Computed values

PtCu3Al6 in Pm, +1% axial strain in the [001] direction by DFT (PBEsol) => volume 15.0 Å³ per atom
Al3InN4 in I4/mmm by PET-OMAD-S (machine-learned potential) => bulk modulus 230 GPa